Calculated properties

Compound & Symmetry & Functional & Remark & Result \\
\hline
K$_{2}$PuBr$_{6}$ & C2/m & r2SCAN+rVV10 shifted to the HSE06 gap & - & n(589 nm) at 18° from the a axis 1.94; n$_{b}$(589 nm) 1.96; n (λ = 589 nm, E at 53° to c) 2.07 \\
AgAuSe$_{4}$ & P2/c & DFT (r2SCAN) & - & r2SCAN E$_{g}$ w/o SOC 0.20 eV \\
KAg$_{2}$MoBr$_{8}$ & P$\bar{1}$ & r2SCAN+U+rVV10 & - & E$_{f}$ -0.73 eV/atom \\
Rb$_{4}$OsO$_{4}$ & I4/m & r2SCAN shifted to the HSE06 gap & - & n$_{∞}$ 1.89; electronic dielectric constant 3.56; optical constant n at 589 nm 1.96; zero-frequency electronic birefringence Δn(0) 0.158; birefringence at 589 nm 0.172; direct-transition absorption onset at α = 1 × 10⁴ cm⁻¹ 2.90 eV \\
Y$_{2}$Ni$_{2}$Al & Immm & DFT (r2SCAN) & - & n(Y 4d) per atom summed over filled states 2.1; Y 4d-band center vs. E$_{F}$ (occupied states) -2.18 eV; n(Ni 3d) per atom summed over filled states 8.9; Ni 3d-band center vs. E$_{F}$ (occupied states) -1.99 eV; n(Al 3p) per atom summed over filled states 2.5; Al 3p-band center vs. E$_{F}$ (occupied states) -2.46 eV \\
Cs$_{3}$Li$_{2}$PuCl$_{9}$ & P$\bar{3}$m1 & r2SCAN+U & - & net spin moment 0.27 μB/atom \\
Sc3S4 & C2/m & DFT (r2SCAN) & metallic, and in good metals electrons carry most of the heat & electronic thermal conductivity from the Wiedemann–Franz law at room temperature 22 W m⁻¹ K⁻¹; bulk modulus divided by modulus of rigidity 1.41; longitudinal elastic wave velocity (v$_{l}$) 6.65 km/s; transverse wave speed c$_{T}$ 4.02 km/s; Debye sound velocity v$_{D}$ 4.44 km/s; θ$_{D}$ 486 K; κ$_{ph}$,min 1.1 W m⁻¹ K⁻¹ \\
CuS2O6F2 & P-1 & r2SCAN+U+rVV10 & - & mean atoms-in-molecules (AIM) basin volume for Cu 8.8 Å³; mean atoms-in-molecules (AIM) basin volume for S 3.6 Å³; mean atoms-in-molecules (AIM) basin volume for O 14.9 Å³; mean atoms-in-molecules (AIM) basin volume for F 14.6 Å³ \\
Ni$_{4}$FeS$_{4}$ & I$\bar{4}$2m & DFT (r2SCAN) & - & n(Ni 3d) per atom summed over filled states 8.8; Ni 3d-band center vs. E$_{F}$ (occupied states) -2.02 eV; n(Fe 3d) per atom summed over filled states 6.7; Fe 3d-band center vs. E$_{F}$ (occupied states) -3.20 eV; n(S 3p) per atom summed over filled states 4.7; S 3p-band center vs. E$_{F}$ (occupied states) -5.26 eV \\
Hf$_{2}$VFeAl$_{2}$ & Amm2 & DFT (r2SCAN) & - & n(Al 3p) per atom summed over filled states 2.5; Al 3p-band center vs. E$_{F}$ (occupied states) -3.21 eV \\
RbPuGeSe$_{4}$ & P$\bar{1}$ & r2SCAN+rVV10 & - & mean atoms-in-molecules (AIM) basin volume for Rb 28.9 Å³; mean atoms-in-molecules (AIM) basin volume for Pu 21.8 Å³; mean atoms-in-molecules (AIM) basin volume for Ge 14.7 Å³; mean atoms-in-molecules (AIM) basin volume for Se 35.7 Å³ \\
GeNb(PO$_{4}$)$_{3}$ & R3c & hybrid DFT (HSE06) & - & theoretical E$_{g}$ (direct) 4.77 eV; theoretical band-gap energy (incl. SOC) 4.75 eV \\
ScIrGa$_{2}$ & P2$_{1}$/m & DFT (r2SCAN) & - & n(Ga 4p) per atom summed over filled states 2.3; Ga 4p-band center vs. E$_{F}$ (occupied states) -3.47 eV \\
NaGaF$_{4}$ & Pbcn & DFT (r2SCAN) & - & n(Ga 4s) per atom summed over filled states 0.4; occupied Ga 4s band center relative to the valence band maximum -5.03 eV; n(Ga 4p) per atom summed over filled states 0.6; occupied Ga 4p band center relative to the valence band maximum -2.97 eV; n(F 2p) per atom summed over filled states 5.7; occupied F 2p band center relative to the valence band maximum -1.45 eV \\
Mn$_{3}$Sb$_{2}$ & R$\bar{3}$m & DFT (r2SCAN) & - & zz component of the Mn electric-field-gradient tensor in its principal axis system -4.12 ×10²¹ V/m²; EFG asymmetry parameter η at the Mn site 0.10; magnitude of the Mn quadrupole coupling constant 32.9 MHz; max. NQR freq. (Mn) 9.85 MHz \\
Sr$_{2}$NiBiN & P4/mmm & DFT (r2SCAN) & - & electronic DOS at the Fermi energy 0.32 per eV per atom \\
MgZnTi$_{2}$O$_{6}$ & C2/c & DFT (r2SCAN) & - & hole effective mass along [010] 3.0 mₑ; m$_{h}$* at 25° from [101] 3.7 mₑ; m$_{h}$* at 8° from [10$\bar{1}$] 7.2 mₑ \\
RbHg2O2 & P-1 & DFT (r2SCAN) & - & m$_{e}$* (DOS) 1.5 mₑ; effective conduction band density of states (300 K) 4.8e+19 cm⁻³; splitting between the lowest and second-lowest conduction bands 1.18 eV; hole effective mass 2.6 mₑ; valence band DOS mass 7.4 mₑ; effective valence band density of states (300 K) 5e+20 cm⁻³ \\
ZrRhGe & Pnma & DFT (r2SCAN) & - & elastic tensor component C$_{44}$ 92.8 GPa; elastic tensor component C$_{55}$ 92.3 GPa; elastic tensor component C$_{66}$ 102 GPa \\
C$_{10}$H$_{15}$LiO$_{2}$S & P$\bar{1}$ & hybrid DFT (HSE06) & - & theoretical VBM–CBM gap 4.98 eV \\
Ba$_{3}$GaSe$_{4}$Cl & Pnma & r2SCAN+rVV10 & - & electron effective mass 0.78 mₑ \\
Y$_{2}$Au$_{3}$ZnAl$_{4}$ & P$\bar{4}$m2 & DFT (r2SCAN) & - & n(Y 4d) per atom summed over filled states 2.1; Y 4d-band center vs. E$_{F}$ (occupied states) -2.21 eV; n(Au 5d) per atom summed over filled states 9.5; Au 5d-band center vs. E$_{F}$ (occupied states) -5.71 eV; n(Zn 3d) per atom summed over filled states 9.9; Zn 3d-band center vs. E$_{F}$ (occupied states) -7.65 eV \\
Cl6 K1 Tl2 U1 & C2/m & r2SCAN+U & - & net spin moment 0.30 μB/atom \\
Ca$_{3}$Sb$_{2}$F & Pnma & r2SCAN+rVV10 & - & E$_{f}$ -1.92 eV/atom \\